Simulation summary

Formula & Theory & Remark & Effective gate work function φ$_{m}$,eff [eV] \\
\hline
largely disordered AlTl/a-ZrO$_{2}$ & r2SCAN & a learned potential made the glass; this method failed its lab check & 3.410 \\
largely disordered Lu/a-HfO$_{2}$, with 4.5 interfacial O atoms per nm² & r2SCAN & a learned potential made the glass; this method failed its lab check & 3.381 \\
AgZr on amorphous Al2O3 & r2SCAN & a learned potential made the glass; this method failed a lab check: effective work function on HfO₂ & 3.837 \\
crystalline Nb$_{3}$TiN$_{4}$/a-HfO$_{2}$, with 7 interfacial O atoms per nm² & r2SCAN & a learned potential made the glass; this method failed its lab check & 5.418 \\
crystalline Ta on amorphous ZrO2 & r2SCAN & a learned potential made the glass; this method failed its lab check & 3.583 \\
largely disordered CdW on amorphous HfSiO4 with 4.5 O/nm² between them & r2SCAN & a learned potential made the glass; this method failed its lab check & 4.486 \\
largely disordered LaNb/a-ZrO$_{2}$, with 4.5 interfacial O atoms per nm² & r2SCAN & a learned potential made the glass; this method failed its lab check & 3.429 \\
largely disordered NiZr on amorphous HfO2 with 2 O/nm² between them & r2SCAN & a learned potential made the glass; this method failed its lab check & 3.612 \\
crystalline Os on amorphous HfO2 & r2SCAN & a learned potential made the glass; this method failed its lab check & 4.443 \\
crystalline TaAlC$_{2}$/a-Al$_{2}$O$_{3}$, with 4.5 interfacial O atoms per nm² & r2SCAN & a learned potential made the glass; this method failed its lab check & 3.983 \\
crystalline Ru$_{3}$Zn/a-HfO$_{2}$ & r2SCAN & a learned potential made the glass; this method failed its lab check & 4.433 \\
largely disordered AuTl/a-HfO$_{2}$, with 2 interfacial O atoms per nm² & r2SCAN & a learned potential made the glass; this method failed its lab check & 4.800 \\